Calculated properties

Compound & Symmetry & Case & Theory & Remark & Result \\
\hline
copper(II) chromate (CuCrO$_4$) & Cmcm & [100] axis strained uniaxially by -0.8% & r²SCAN & doubtful: this method may have relaxed the cell to another structure than the given one & density of states within about 0.4 eV of the Fermi energy 0.296 states/eV per atom \\
ordered MoReS$_{1.5}$Te$_{2.5}$ & P3m1 & under 1.5 GPa pressure & r²SCAN & - & density of states within about 0.4 eV of the Fermi energy 0.369 states/eV per atom; electron spin polarization in an energy window around E$_F$ 23.98 %; highest spin moment of any atom 0.679 μ_B \\